Computed values

CSi3 in #156
functional: GFN1-xTB (tight binding)
stiffness matrix element C44: 50.80 GPa

SrCaCu2S4 in P4/mmm
functional: SevenNet-l3i5 (machine-learned potential)
stiffness matrix element C44: 18.93 GPa